Computed values

MS2 run on IrMoO₅ (iridium molybdenum oxide) in Pmma, #51, shear strain of +3.6% between the [001] and [010] directions finished: electronic density of states near the Fermi level (within about 0.4 eV) = 0.353 states/eV per atom
DFT (PBEsol) run on Bi-IV, +0.8% biaxial strain parallel to (001) finished: electronic density of states near the Fermi level (within about 0.2 eV) = 0.539 states/eV per atom, ΔE vs. the undeformed cell = 0.788 meV per atom, direction-averaged in-plane stress σ_ip (positive for tension) = 0.669 GPa
DFT (PBEsol) run on LaInO3 in R-3c, +1% uniaxial strain along [0001] finished: a-axis length = 5.869 Å, c lattice constant = 14.08 Å, calculated density = 7.157 g/cm^3, mean NN distance = 2.185 Å, minimum first-shell distance around O = 2.152 Å, distance from O to its farthest first-shell neighbor = 2.316 Å
r2SCAN+rVV10 run on WMo₃S₃Te₅ in Cm, #8, shear strain of +3.6% between the [010] and [001] directions finished: calculated minimum direct band gap = 0.840 eV
PET-MAD-S 1.6+D3(BJ) (machine-learned potential) run on Cs₂PdBr₆ (cesium palladium bromide) in Fm3̄m, #225, in the Cs₂PdI₆ lattice finished: lowest q = 0 optical phonon frequency ν_opt (minus sign if imaginary) = 32.35 1/cm
GFN1-xTB (tight binding) run on Ge2C3 in R3m, -1% biaxial strain in the (0001) plane finished: volume per atom = 11.2 A^3/atom
SevenNet-l3i5 (machine-learned potential) run on TiSiO4 in R-3m finished: compression modulus = 106 GPa
LDA (VWN) run on VReS₄ (vanadium rhenium sulfide), two-dimensional structure, strained -2% along both in-plane axes (remark: doubtful) finished: hole effective mass m_h* harmonically averaged over directions = 1.573 mₑ
DFT (PBEsol) run on MgZn₂Te₃ (magnesium zinc telluride) in Imm2, #44 finished: conduction-band effective mass = 0.11 mₑ
DFT (PBEsol) run on rhombohedral GeTe, 1.5 GPa finished: ΔV/V_0 = -3.052 %
DFT (PBE) run on TaNbC₂ (tantalum niobium carbide) in P6̄m2, #187, +1% [112̄0] uniaxial strain finished: volume per atom = 13.2 A^3/atom
DFT (PBEsol) run on Al4PAs2Sb in P3m1 finished: calculated minimum direct band gap = 0.495 eV